Simulation summary

Q: What does r²SCAN give for a Ga atom (bonded to 4 O; 3.52 Å from the defect) at interstitial H (charge -1; as a hydroxyl; nearest metals Zn at 2.6 Å, In at 2.7 Å, Ga at 2.7 Å, Zn at 2.8 Å and Ga at 2.9 Å) in a-InGaZnO4 at a low density of 4.75 g/cm³ (remark: not checked against measurements; a learned potential made the glass; metals trap two of the electrons, and in HSE06 such forms are almost never as stable as charge +1; includes a lasting rearrangement of the glass; without the cell's charged background, about 0.2 eV higher per unit of positive charge; with the core hole its sign may differ)?
A: The Ga 1s XPS binding energy shift (initial-state approximation) referenced to the mean of all Ga sites in the defect-free film is 0.04 eV and the change in the atom's initial-state Ga 1s binding energy on introducing the defect is -0.35 eV.